First-principles data

| Formula | Symmetry | Case | Theory | Result |
|---|---|---|---|---|
| Ir₆Mg₅Ti | Immm | (001) surface plane, t_film = 13.0 Å | r2SCAN+D3(BJ) | density of states within about 0.2 eV of the Fermi level 0.434 states/eV per atom |
| OZr₂ | P3̄1m | V(Zr) (q = 0) center, 27-atom supercell | r2SCAN meta-GGA | density of states within about 0.4 eV of the Fermi level 0.581 states/eV per atom |